Computed values

Crystal  Symmetry  Case  Functional  Result
BeMg3Te3S  Cm, monoclinic  -  r2SCAN  static dielectric constant 7.6
Si4GeSn3  Pmm2  -0.8% biaxial strain in the (010) plane  HSE06  computed direct gap Eg,dir 0.474 eV; strain energy 1.608 meV per atom; average of the two in-plane principal stresses (tension taken as positive) -1.287 GPa
LuPt  Cmcm, orthorhombic  -  rev-vdW-DF2  electronic density of states near the Fermi level (within about 0.2 eV) 0.638 states/eV per atom; mean carrier speed at the Fermi energy 5.046 10⁵ m/s
CuCdInS3  Cm, monoclinic  -  SevenNet-l3i5 (machine-learned potential)  lowest Γ-point phonon frequency excluding acoustic modes (imaginary reported as negative) 53.54 1/cm